{"compound": "Cs1 H3 O6 P2", "space_group": "P-1, no. 2", "system": "sulfur replacing phosphorus (site 2 of 2), 1 in 4", "method": "r2SCAN", "net spin moment of the cell [μB]": 1, "largest spin moment on one atom [μB]": 0.161}
{"compound": "Ni4 O8 Sr1", "space_group": "R-3m, no. 166", "method": "r2SCAN", "remark": "doubtful: the cell's symmetry or starting geometry may have kept it from a lower structure", "density of states within about 0.4 eV of the Fermi level [states/eV per atom]": 0.489, "largest spin moment on one atom [μB]": 1.446}
{"compound": "Ge1 Sr2 Te4", "space_group": "Ama2, no. 40", "system": "antimony replacing tellurium (site 3 of 3), 1 in 16", "method": "HSE06", "substitution energy [eV]": 2.0}
{"compound": "Mo2 Nb3 W2", "space_group": "R-3m, no. 166", "method": "PBEsol", "formation energy [eV per atom]": -0.1}